We ran r2SCAN on NbCoCuAl (space group F-43m) and found that its mean Bader effective charge QB of Nb is 0.99 e, its mean Bader effective charge QB of Co is -1.46 e, its mean Bader effective charge QB of Cu is -0.95 e and its mean Bader effective charge QB of Al is 1.41 e. We ran r2SCAN on Fe2Rh (space group I4/mmm) and found that its wavelength of the reflectance dip is 410 nm and its reflectance at the dip is 55 %. When ScMgHfAg (space group P4mm) is calculated with r2SCAN, the elastic tensor component C11 is 134 GPa, the elastic tensor component C12 is 31.0 GPa, the elastic tensor component C13 is 57.2 GPa, the elastic tensor component C33 is 107 GPa, the elastic tensor component C44 is 52.2 GPa and the elastic tensor component C66 is 22.2 GPa. We ran r2SCAN+rVV10 on CaZnSb2 (space group I4/mmm) and found that its wavelength of the reflectance dip is 660 nm and its reflectance at the dip is 28 %. We ran r2SCAN + SOC on Pd2Pt3Ag (space group P-3m1) and found that its MAE per unit volume is -1.72 MJ/m³, its anisotropy energy E_ani is -0.33 meV per magnetic atom and its spin magnetization μ₀M is 0.19 T. When Ni2S (space group C2/c) is calculated with r2SCAN, the mean Bader atomic volume of nickel is 11.1 Å³ and the mean Bader atomic volume of sulfur is 15.4 Å³. When Au3Zn2Al (space group Cmmm) is calculated with r2SCAN, the energy width ΔE of the hyperbolic window is 0.00 eV and the absorptive part ε2 of the interband dielectric function averaged from 800 to 2500 nm is 22. We ran r2SCAN+rVV10 on Ba3GaSb3 (space group Cmce) and found that its closest Ga–Sb contact distance is 2.72 Å, its closest Ba–Ga contact distance is 3.36 Å and its closest Ba–Sb contact distance is 3.48 Å. When MnGa2Br2Cl6 (space group C2/m) is calculated with r2SCAN+U+rVV10 shifted to the HSE06 gap, the absorption threshold for vertical transitions at α = 1 μm⁻¹ is 4.91 eV, the calculated blueshift of the absorption onset from the bandgap is 0.15 eV, the absorption threshold for vertical transitions at α = 10 μm⁻¹ is 5.69 eV, the absorption coefficient at 589 nm from direct transitions is 0.00 per μm and the η_max of an ideal 0.5 μm thick solar cell (direct transitions only) is 0.0 %. We ran r2SCAN on Ba2AgIn3Al4 (space group P-4m2) and found that its absorption cross section per unit volume of a small sphere in water from 400 to 700 nm is 12 μm²/μm³ and its absorption cross section per unit volume of a small sphere in water from 700 to 1350 nm is 5.7 μm²/μm³. When La2AgInSe5 (space group Pnma) is calculated with r2SCAN+rVV10, the mean Bader effective charge QB of Ag is 0.25 e, the mean Bader effective charge QB of La is 1.85 e, the mean Bader effective charge QB of In is 1.23 e and the mean Bader effective charge QB of Se is -1.03 e. When Cs2RbTl3I6 (space group C2/m) is calculated with r2SCAN+rVV10, the thallium 6p occupation number per atom is 0.9, the iodine 5p occupation number per atom is 5.5 and the mean energy of the filled iodine 5p states measured from the valence band edge is -0.97 eV.